Calculated properties

| Formula | Space group | Functional | Magnetic moment per atom [Bohr magnetons per atom] |
|---|---|---|---|
| orthorhombic NaAuSn | Imm2 | r2SCAN | 0.00 |